DFT results

| Formula | Symmetry | Functional | Result |
|---|---|---|---|
| triclinic calcium yttrium nitride Ca$_3$Y$_3$N$_5$ | P$\bar{1}$, No. 2 | DFT (r2SCAN) | electron mass (at 3° from a) 0.32 m_e; electron mass (at 28° from [1−1−1]) 0.36 m_e; electron mass (at 10° from [01−1]) 0.43 m_e |
| monoclinic Ga$_8$O$_5$(BO$_4$)(BO$_3$)$_3$ | Cm, No. 8 | DFT (r2SCAN) | electron mass (along b) 0.40 m_e; electron mass (at 7° from a) 0.44 m_e; electron mass (at 7° from the normal to the ab plane) 0.47 m_e |
| trigonal Ba$_3$ZnSb$_2$O$_9$ | P$\bar{3}$m1, No. 164 | DFT (r2SCAN) | electron mass (in the ab plane) 0.21 m_e; electron mass (along c) 0.22 m_e |
| Te2SO7 | Pmn21 | r²SCAN+rVV10 | electron mass (along c) 1.6 m_e; electron mass (along a) 1.6 m_e; electron mass (along b) 2.4 m_e |
| tetragonal barium strontium zirconium sulfide BaSrZrS$_4$ | I4mm, No. 107 | r²SCAN+rVV10 | electron mass (in the ab plane) 0.19 m_e |
| orthorhombic cadmium palladium oxide Cd$_2$PdO$_4$ | Pbam, No. 55 | DFT (r2SCAN) | electron mass (along a) 1.2 m_e; electron mass (along c) 1.2 m_e; electron mass (along b) 4.5 m_e |
| triclinic Ni$_5$(SeO$_3$)$_4$Cl$_2$ | P$\bar{1}$, No. 2 | r²SCAN+U | electron mass (at 3° from c) 14 m_e; electron mass (at 14° from b) 20 m_e; electron mass (at 11° from the normal to the bc plane) 38 m_e |
| monoclinic sodium copper iron fluoride Na$_2$CuFeF$_7$ | Cc, No. 9 | r²SCAN+U | electron mass (at 5° from [101]) 48 m_e |